Computed values

| Compound | System | Theory | Remark | Quadrupole coupling eQVzz/h of ²⁷Al [MHz] |
|---|---|---|---|---|
| alpha-aluminum(III) oxide | Zn_Al center, charge +1, spin 1, about C3 symmetry, nucleus: Al with 6 O at 1.84 to 1.96 Å, 1.9 Å from the atom with the most spin, mean of 3 alike | r2SCAN on HSE06 geometries | the sign means little, as η is near 1 | -2.20 |